First-principles data

LC-ωPBE-D3(BJ)/SMD//B3LYP-D4 with no outer waters predicts that the aqueous conversion of [Bi(C2H5NO2)(OH)(H2O)3]²⁺ (distorted pentagonal pyramidal, singlet, ligand bound by 2 carboxyl O, protonated at amine N) to [Bi(C2H4NO2)(H2O)5]²⁺ (pentagonal bipyramidal, singlet, ligand bound by 1 amine N and 1 carboxyl O) (balanced by liquid water; ligand, in any protonation state: glycinate) (remark: not checked against measurements) has a ΔG⦵ at 25 °C of 10.8 kJ mol⁻¹. r2SCAN gives an O atom (bonded to 3 In and 1 Ga; 3.35 Å from the defect) at an O vacancy holding two H (charge +2; as one H on metal and a hydroxyl; the missing O was bonded to 3 In and 1 Ga; nearest metals In at 2.1 Å, In at 2.2 Å, Ga at 2.3 Å, In at 2.4 Å and Ga at 3.4 Å) in amorphous InGaZnO₄ (remark: not checked against measurements; a learned potential made the glass; without the cell's charged background, about 0.2 eV higher per unit of positive charge; with the core hole its sign may differ) an initial-state ΔBE(O 1s) vs. the O mean in the defect-free film of 0.55 eV and an O 1s binding energy shift without final-state effects, relative to the same atom in the absence of the defect of 0.09 eV. HISS predicts that Sn_Ga close to the interface of the a-SiO₂/a-InGaZnO₄ heterostructure, model no. 2 (in the amorphous InGaZnO₄, 6.3 Å away from interface 1) (remark: one site in one model; shallow levels aren't counted) has a stable charge state q for any E_F in the a-InGaZnO₄ gap of 1 e. r2SCAN gives wurtzite-type GaN containing Ti at 18.8% of cation sites and charge-balancing cation vacancies at 6.25% of cation sites (zero stress, single Ga₃₆Ti₉N₄₈ SQS, homogeneous polarization switching via the nonpolar h-BN-like phase) (remark: not checked against measurements) an energy barrier for polarization reversal of 285.9 meV per formula unit, an energy of the switched state referenced to the as-built state, dopants staying on the same sites of 26.5 meV per formula unit and a spontaneous polarization P_s (half the switched charge along c) of 130.1 μC/cm2. detailed balance with unit sticking on rev-vdW-DF2 predicts that adsorbed WCl₆ on Si-terminated tetragonal WSi₂(112) (remark: this method missed its lab check on binding energies; some starts fell apart, so it may be short-lived) has a log10 k_des (s⁻¹) at 200 °C of -7.6, a log10 k_des (s⁻¹) at 300 °C of -3.6 and a log10 k_des (s⁻¹) at 400 °C of -0.8. r2SCAN+rVV10 gives ZnEt2 adsorbed on β-Si3N4(0001) with 6.0 NH2 and 6.0 NH per nm² (coverage 0.67 per nm², intact) a d_min(Zn_ads-N_surf) of 2.21 Å and a maximum adsorption-induced Zn–C bond length change of 0.046 Å. PBE0-D3(BJ) predicts that the gas-phase reaction MgCp(OH) → MgCp + OH (remark: not checked against measurements) has a reaction enthalpy for bond cleavage at 298 K of 430.9 kJ mol⁻¹ and a ΔS_rxn at 298 K and 1 bar of 119 J/(mol K). HSE06 on r2SCAN geometries predicts that an In atom (bonded to 5 O; 3.85 Å from the defect) at an O vacancy holding one H (charge +1; as H on metal; the missing O was bonded to 1 In, 1 Ga and 1 Zn; nearest metals Ga at 1.8 Å, Zn at 2.0 Å, In at 2.5 Å, Zn at 3.3 Å and In at 3.8 Å) in amorphous In-Ga-Zn oxide (In:Ga:Zn = 5:1:6) (remark: such values missed their lab check, which had only other elements; a learned potential made the glass) has a ¹¹⁵In NMR quadrupolar coupling parameter C_Q of 339 MHz. r2SCAN+rVV10 predicts that Y in place of Hf paired with a vacancy of O at the 180° domain wall on (100) in polar orthorhombic (Pca21) HfO2 (with the tetragonal pattern kept and the polar layers in register, charge +1, defect at (0.5, 0, 0.5) and (0.25, -0.25, 0.25) of the non-polar parent's cell, 3-fold O site, one defect per 51 Å² of wall, wall moving with oxygen staying in its cation tetrahedron) (remark: not checked against measurements; depends on the cell's width) has a clean-wall barrier for an equal wall area of 0.308 eV. PBEsol gives the band of the twist of SiH2 bonded to Cl and Si (one mode per cell) at the reacting site after the step SiH2Cl2(g) → SiH2Cl* + Cl* (at an adatom and the nearest rest atom (bare Si and bare Si)) on clean Si(111)-2×2 with adatoms (1.5 nm² cell) (remark: the product may have lower forms) a vibrational frequency in the harmonic approximation of 647 cm⁻¹. r2SCAN+rVV10 gives a freestanding (100) film of orthorhombic TiO₂ (brookite, space group Pbca) with a thickness of 6 cation layers (each surface loses 1 O per 28 Å² cell and gains 2 Cl per O lost, hkl referred to a 9.2 × 5.4 × 5.1 Å cell) (remark: not checked against measurements) a surface energy σ (mean of both faces, relative to the crystal and free HCl and H2O at 0 K) of 0.9 J m⁻², an E(products) − E(reactants) per O replaced by 2 Cl when the clean slab reacts with HCl and liberates H₂O of -0.863 eV, an unsigned vacuum potential jump ΔV_vac between opposite faces of 0.00 eV and an ionization energy shift with respect to the bare film (referenced to the bulk band edge, average of both faces) of 0.58 eV. HSE06 (relaxed in HSE06) + transition-state theory with r2SCAN prefactors predicts that a-Ga₂O₃ containing one V_O (mean across sites) (remark: a learned potential made the glass; not checked against measurements) has a log10(k/s⁻¹) for the lowest-barrier vacancy jump at 100 °C, q = +2 of 5.0, a log10(k/s⁻¹) for the lowest-barrier vacancy jump at 250 °C, q = +2 of 7.2 and a log10(k/s⁻¹) for the lowest-barrier vacancy jump at 400 °C, q = +2 of 8.5. LAK + Boltzmann transport with a constant mean free path gives Ca₃Ni₄Ga₄ (I4̄3m) (r²SCAN geometry) (remark: not checked against measurements) a three-axis average of the transverse orbital MR at a field-mean free path product of 100 T nm of 2.8 %, a three-axis average of the transverse orbital MR at a field-mean free path product of 1000 T nm of 83 %, an orbital magnetoresistance with field parallel to current (average of three axes, B times mean free path = 100 T nm) of 1.4 % and an orbital magnetoresistance with field parallel to current (average of three axes, B times mean free path = 1000 T nm) of 21 %. transition-state theory on r2SCAN+rVV10 predicts that Hf_1 on clean TiN(100) (remark: this method missed its lab check on barriers; the program warned about an electronic state) has a hopping rate per path in the easiest direction at 25 °C of 2.1e+06 s⁻¹, a hopping rate per path in the easiest direction at 100 °C of 2.9e+07 s⁻¹, a hopping rate per path in the easiest direction at 250 °C of 5.8e+08 s⁻¹ and a hopping rate per path in the easiest direction at 400 °C of 3.1e+09 s⁻¹. HSE06 ΔSCF on r2SCAN+rVV10 geometries predicts that an O atom (in C5H13O2Si; bonded to C and Si; accepting an H bond from O; one of 2 alike) of the adsorbed product of the step O-H* + Si(nPr)(OMe)3 → O-Si(nPr)(OMe)2* + MeOH on low-cristobalite SiO₂ (101) facet terminated by single silanols at 4.9/nm² (surface concentration Γ = 0.61 nm⁻²) (remark: not checked against measurements; the product may have lower forms) has a core-level O 1s binding-energy shift (relative to O bonded to C and Si in gaseous Si(nPr)(OMe)3) of 0.50 eV. r2SCAN ΔSCF on r2SCAN+rVV10 geometries gives an O atom (in ClMoO2; bonded to Mo, and to Hf of the surface) of the adsorbed product of the step N-H* + MoO2Cl2 → N-MoO2Cl* + HCl on aminated monoclinic HfO2(001), with 3.8 bridging NH2 and 3.8 bridging OH per nm² (coverage 0.95 per nm²) (remark: not checked against measurements; the surface is metastable, as it has a lower form; the product may have lower forms) a chemical shift ΔE_b of the oxygen 1s binding energy relative to oxygen bonded to molybdenum in MoO₂Cl₂ vapour of -3.63 eV, an O 1s BE shift, initial-state part (reference: O bonded to Mo in gas-phase MoO₂Cl₂) of -2.09 eV and a final-state effect on the O 1s core-electron binding energy shift from O bonded to Mo in gaseous MoO₂Cl₂ of -1.54 eV. PBEsol on r2SCAN+rVV10 geometries gives a slab model of the antipolar orthorhombic Pbca ZrO₂ (100) surface (free-standing, 6 cation layers) (H₂O adsorbed on both surfaces at 2 per 27 Å² each, indexed to lattice parameters 10.1, 5.3 and 5.1 Å) (remark: not checked against measurements; sensitive to the arrangement of H) an unsigned vacuum potential jump ΔV_vac between opposite faces of 0.00 eV. PBEsol gives Ta at the coincidence interface of Cu(111) with bcc Ta(110) (1 solute per 0.78 nm², 14:10 surface unit cell match, twist angle 10.2°, Ta strain 3.1% and -2.7%) (remark: not checked against measurements; an idealized interface, with no sites tried inside the Ta) an energy change on moving the solute from a substitutional site in bulk Cu to the most stable segregation site of -0.70 eV. r2SCAN-D4/SMD//B3LYP-D4 gives Si–O bond cleavage in Si(OH)₃-OAl(OH)₂(H₂O) (aluminum silicate cluster model) by HF in aqueous solution (3 additional explicit H₂O, etchant at 1 mol L⁻¹, associative reaction path) (remark: this method missed its lab check; in ωB97M-V/SMD it lies below a neighboring minimum, so is no barrier from that side; includes the metal's uptake of water; the metal may hold too few waters; forms with a further bridge, which can be much lower, were left out) a free energy at 25 °C of the second activated complex (2 hydrogen transfers) relative to the sum of the individual reactant free energies of 10.2 kJ mol⁻¹. r2SCAN+rVV10 gives ZnO (wurtzite) ((0001) thin film under +2% biaxial strain) (remark: not checked against measurements) a unit-cell edge length a of 3.290 Å and a c-axis lattice parameter of 5.083 Å. PBE0-D3(BJ) gives the gas-phase reaction GaEt3(py) → GaEt3 + pyridine (py: pyridine) (remark: this method missed its lab check) a reaction enthalpy for bond cleavage at 298 K of 78.5 kJ mol⁻¹ and a ΔS_rxn at 298 K and 1 bar of 164 J/(mol K). RPBE//r2SCAN+rVV10 gives the reaction OH(surface) + 1/2 Cl2(g) → Cl(surface) + 1/2 O2(g) + 1/2 H2(g) on GaN(0001), with OH on three in four of the top Ga atoms and H2O on the rest, after replacing 5.7 OH per nm² by Cl (1.05 nm² cell) (remark: not checked against measurements; a rebuilt layer, which a real surface needn't reach; the polar slab has an unscreened field; the starting surface has a lower form) a coverage-averaged reaction energy, 0 → this coverage of 1.05 eV. r2SCAN gives tin at the Σ5 (001) twist grain boundary in body-centered cubic molybdenum (Mo-site substitution at the site of greatest compression, GB area per solute 0.99 nm²) (remark: this method missed its lab check) a segregation energy relative to a substitutional site in bulk Mo (negative = favorable segregation) of -0.22 eV. RPBE//rev-vdW-DF2 gives adsorbed NH₃ on Ir(111) with preadsorbed O at 7.8 atoms/nm² (lateral cell area: 1.03 nm²) (remark: the same calculation in rev-vdW-DF2 missed its lab check on clean surfaces) a ΔE_ads (negative for stable adsorption) of -0.59 eV and a shift in adsorption energy vs. the clean surface (positive if weaker) of 0.15 eV. harmonic transition-state theory on RPBE//rev-vdW-DF2 gives the reaction CH3CO* → CH3* + CO* on Ru(10-15) a log10 of the forward rate constant in s⁻¹ at 200 °C of 8.3, a log10 of the forward rate constant in s⁻¹ at 300 °C of 9.3, a log10 of the forward rate constant in s⁻¹ at 400 °C of 10.1 and a log₁₀(k_−1/s⁻¹), reverse step, per site with θ = 1 for each reacting adsorbate, T = 300 °C of 3.1. r2SCAN ΔSCF on r2SCAN+rVV10 geometries gives a Cl atom (bonded to Mo, and to W of the surface; one of 2 alike) of intact adsorbed MoCl5 on pristine tungsten (110) substrate (surface concentration Γ = 0.88 nm⁻²) (remark: not checked against measurements; may be in another magnetic state; at best metastable, as a reacted form is lower) a chemical shift of the chlorine 2p3/2 binding energy relative to chlorine bonded to hydrogen in HCl vapour, corrected by adding the work function of the adsorbate-free surface of -3.87 eV, a Cl 2p3/2 BE shift, initial-state part (adsorbate-free surface WF added, reference: Cl bonded to H in gas-phase HCl) of 0.43 eV and a final-state component ΔE_final of the Cl 2p3/2 shift from Cl bonded to H in HCl gas, after addition of the work function of the surface without adsorbate of -4.30 eV. HSE06 gives wurtzite Ga₀.₇₅Sc₀.₂₅N doped with 12.5% B on the cation sites (stress-free, Ga₃₀Sc₁₂B₆N₄₈ SQS supercell, one configuration) (remark: this method missed its lab check) a calculated band gap E_g (counting any defect levels) of 3.1 eV. ωB97M-V//ωB97X-D3(BJ) gives gaseous B(CF3)Cl2 (name: dichloro(trifluoromethyl)borane) a B 2p character of the excess-electron orbital in the relaxed anion of 47 %, a Cl 3p character of the excess-electron orbital in the relaxed anion of 20 %, a B 2s character of the excess-electron orbital in the relaxed anion of 12 %, a proportion of the additional electron's orbital in the relaxed negative ion not described by the free atoms' occupied shells of 15 % and an excess-electron orbital RMS radius (optimised anion) of 1.7 Å. r2SCAN predicts that Li at the C position in 4H-SiC (4H structure, lithium shifted off the quasicubic carbon site to an interstitial-like position next to the vacancy, charge state -1) has an off-center displacement of Li of 1.46 Å. HSE06 gives wurtzite AlN with La on 16.7% of the cation sites, with the dopants filling adjacent basal planes in turn (stress-free, Al40La8N48 cell, single domain) (remark: the same calculation in r2SCAN+rVV10 missed its lab check) a clamped-film piezoelectric coefficient d33,f along c of 4.36 pm/V. optB88-vdW on rev-vdW-DF2 geometries gives an ordered monolayer of the amine C12H27N (R-NH2 → RNH2*, R = dodecyl) on clean (111) facet of Cu₂O (remark: this kind of calculation missed its lab check; a non-stoichiometric surface may be more stable; at one density or more, not every molecule is bonded to the surface; at one density or more, includes a rearrangement of the surface) a more stable of the coverages 3.23 and 4.84 by energy per molecule of 3.23 molecules/nm². optB88-vdW//rev-vdW-DF2 predicts that the surface reaction RhCl(PF₃)_ads → RhCl_ads + PF₃_ads over Rh(211) (remark: the same calculation in rev-vdW-DF2 missed its lab check) has an E_a from the adsorbed reactant of 0.36 eV.